First-principles data

Formula; Space group; Functional; Remark; Energy of mixing from AuAl and PdAl in the Pnma structure [meV/atom]
Al4Au3Pd; Cc; PET-OMat-S (machine-learned potential); doubtful: the cell and its end members may not have kept one structure; -10.09